## a-InGaZnO (In:Ga:Zn = 1:4:1), In atom (bonded to 6 O; 2.67 Å from the defect) at interstitial H (charge +1; as a hydroxyl; nearest metals Ga at 2.3 Å, Ga at 2.6 Å, In at 2.7 Å, Zn at 3.0 Å and Ga at 3.2 Å)
DFT (r2SCAN) results
remark: such values missed their lab check, which had only other elements; a learned potential made the glass
¹¹⁵In quadrupolar coupling constant C_Q: 157 MHz
EFG asymmetry parameter η: 0.74

## a-In-Ga-O (cation ratio In:Ga = 3:1), In atom (bonded to 6 O; to 7 O without the defect; 2.59 Å from the defect) at an O vacancy (charge +2; the missing O was bonded to 2 In and 2 Ga; nearest metals Ga at 2.0 Å, Ga at 2.1 Å, In at 2.6 Å, In at 2.7 Å and In at 3.6 Å)
LAK on r2SCAN geometries results
remark: such values missed their lab check, which had only other elements; a learned potential made the glass
¹¹⁵In quadrupolar coupling constant C_Q: 204 MHz

## amorphous In-Ga-Zn oxide (In:Ga:Zn = 1:1:2), In atom (bonded to 4 O and 1 H; to 5 O without the defect; 2.21 Å from the defect) at an O vacancy holding two H (charge +2; as one H on metal and a hydroxyl; the missing O was bonded to 1 In, 1 Ga and 2 Zn; nearest metals Zn at 2.0 Å, Zn at 2.0 Å, In at 2.2 Å, Ga at 2.4 Å and Zn at 3.4 Å)
LAK on r2SCAN geometries results
remark: such values missed their lab check, which had only other elements; a learned potential made the glass
¹¹⁵In quadrupolar coupling constant C_Q: 231 MHz

## a-In-Zn-O (cation ratio In:Zn = 5:1), In atom (bonded to 6 O at 2.11 to 2.30 Å), defect-free, quenched sample 4
r2SCAN with semicore states results
remark: such values missed their lab check, which had only other elements; a learned potential made the glass
¹¹⁵In quadrupolar coupling constant C_Q: 216 MHz

## a-In-Ga-O (cation ratio In:Ga = 2:1), In atom (bonded to 6 O at 2.10 to 2.31 Å), defect-free, quenched sample 8
r2SCAN with semicore states results
remark: such values missed their lab check, which had only other elements; a learned potential made the glass
¹¹⁵In quadrupolar coupling constant C_Q: -161 MHz

## amorphous In-Ga oxide (In:Ga = 1:5), In atom (bonded to 5 O; 2.59 Å from the defect) at an O vacancy holding one H (charge +1; as H on metal; the missing O was bonded to 1 In and 2 Ga; nearest metals Ga at 1.7 Å, Ga at 1.8 Å, In at 2.6 Å, Ga at 3.3 Å and In at 3.7 Å)
HSE06 on r2SCAN geometries results
remark: such values missed their lab check, which had only other elements; a learned potential made the glass
¹¹⁵In quadrupolar coupling constant C_Q: -283 MHz

## a-InGaZnO (In:Ga:Zn = 3:2:1), In atom (bonded to 5 O at 2.09 to 2.23 Å), defect-free, quenched sample 6
LAK on r2SCAN geometries results
remark: such values missed their lab check, which had only other elements; a learned potential made the glass
¹¹⁵In quadrupolar coupling constant C_Q: -186 MHz

## a-InGaZnO (In:Ga:Zn = 4:2:3), In atom (bonded to 5 O; 3.17 Å from the defect) at an O vacancy holding two H (charge 0; as two H on metals; the missing O was bonded to 1 In, 1 Ga and 2 Zn; nearest metals Ga at 1.6 Å, Zn at 1.9 Å, In at 2.5 Å, Zn at 2.7 Å and Zn at 3.4 Å)
DFT (r2SCAN) results
remark: such values missed their lab check, which had only other elements; a learned potential made the glass; the sign means little, as η is near 1
¹¹⁵In quadrupolar coupling constant C_Q: -151 MHz
EFG asymmetry parameter η: 0.99

## a-In-Zn-O (cation ratio In:Zn = 2:1), In atom (bonded to 5 O and 1 H; to 6 O without the defect; 1.86 Å from the defect) at interstitial H (charge -1; as H on metal; nearest metals Zn at 1.7 Å, In at 1.9 Å, In at 2.7 Å, In at 3.1 Å and In at 3.2 Å)
LAK on r2SCAN geometries results
remark: such values missed their lab check, which had only other elements; a learned potential made the glass; usually not the lowest form at this charge
¹¹⁵In quadrupolar coupling constant C_Q: 178 MHz

## amorphous In2O3, In atom (bonded to 5 O and 1 H; to 6 O without the defect; 2.00 Å from the defect) at an O vacancy holding two H (charge +2; as one H on metal and a hydroxyl; the missing O was bonded to 4 In; nearest metals In at 2.1 Å, In at 2.1 Å, In at 2.4 Å, In at 2.6 Å and In at 3.5 Å)
LAK on r2SCAN geometries results
remark: such values missed their lab check, which had only other elements; a learned potential made the glass
¹¹⁵In quadrupolar coupling constant C_Q: -225 MHz

## InGaZnO<sub>4</sub> with an amorphous structure, In atom (bonded to 5 O; 3.54 Å from the defect) at an O vacancy with one H 4.0 Å away (charge -1; as H on metal; the missing O was bonded to 1 In, 1 Ga and 1 Zn; the metals nearest to the vacant site are Ga at 1.4 Å, In at 1.7 Å, Zn at 2.2 Å, Zn at 3.3 Å and In at 3.5 Å)
LAK on r2SCAN geometries results
remark: such values missed their lab check, which had only other elements; a learned potential made the glass; metals trap two of the electrons, and in HSE06 such forms are almost never as stable as charge +1
¹¹⁵In quadrupolar coupling constant C_Q: -185 MHz

## a-InGaZnO (In:Ga:Zn = 3:1:1), In atom (bonded to 6 O at 2.08 to 2.61 Å), defect-free, quenched sample 7
LAK on r2SCAN geometries results
remark: such values missed their lab check, which had only other elements; a learned potential made the glass
¹¹⁵In quadrupolar coupling constant C_Q: 278 MHz

## amorphous In-Ga-Zn oxide (In:Ga:Zn = 10:1:1), In atom (bonded to 5 O at 2.09 to 2.20 Å), defect-free, quenched sample 6
r2SCAN with semicore states results
remark: such values missed their lab check, which had only other elements; a learned potential made the glass
¹¹⁵In quadrupolar coupling constant C_Q: 303 MHz

## a-In-Ga-O (cation ratio In:Ga = 1:2), In atom (bonded to 5 O; 2.44 Å from the defect) at interstitial H (charge +1; as a hydroxyl; nearest metals Ga at 2.3 Å, In at 2.4 Å, In at 2.6 Å, Ga at 2.7 Å and In at 2.9 Å)
DFT (r2SCAN) results
remark: such values missed their lab check, which had only other elements; a learned potential made the glass
¹¹⁵In quadrupolar coupling constant C_Q: -186 MHz
EFG asymmetry parameter η: 0.81

## a-InGaZnO (In:Ga:Zn = 2:3:1), In atom (bonded to 6 O; 3.63 Å from the defect) at an O vacancy (charge +2; the missing O was bonded to 2 In and 1 Ga; nearest metals In at 2.1 Å, In at 2.4 Å, Ga at 2.8 Å, Ga at 3.1 Å and Zn at 3.3 Å)
DFT (r2SCAN) results
remark: such values missed their lab check, which had only other elements; a learned potential made the glass; includes a lasting rearrangement of the glass
¹¹⁵In quadrupolar coupling constant C_Q: 316 MHz
EFG asymmetry parameter η: 0.70

## a-InGaZnO (In:Ga:Zn = 2:1:3), In atom (bonded to 5 O; to 4 O without the defect; 2.11 Å from the defect) at an O vacancy (charge +2; the missing O was bonded to 3 In and 1 Zn; nearest metals In at 2.1 Å, In at 2.4 Å, In at 2.7 Å, Zn at 2.8 Å and Zn at 3.4 Å)
DFT (r2SCAN) results
remark: such values missed their lab check, which had only other elements; a learned potential made the glass; includes a lasting rearrangement of the glass
¹¹⁵In quadrupolar coupling constant C_Q: -318 MHz
EFG asymmetry parameter η: 0.50